Simulation summary

With r2SCAN, we obtain for BAl3P2Sb2 (Cm) a density of 3.736 g/cm³, a mean distance to the nearest neighbour of 2.311 Å, a lattice constant a of 13.23 Å, a lattice constant b of 3.919 Å, a lattice constant c of 6.913 Å and a β of the conventional cell of 99.78 °.